* Nb2ScO2N3 [Cmcm]: r2SCAN magnetic moment 0.00 μB per atom